orthorhombic TaAl in No. 65 / PBE / K<sub>0</sub> 157 GPa
cubic Y<sub>3</sub>InP<sub>4</sub> in No. 221 / PET-MAD-S 1.6 (machine-learned potential) / K<sub>0</sub> 78 GPa